First-principles data

Crystal & Space group & System & Functional & Theoretical Eg (direct) [eV] \\
\hline
BaThRbCsS₄ & No. 10 & on the lattice of CsRbThPbS4 & HSE06 hybrid DFT & 3.006 \\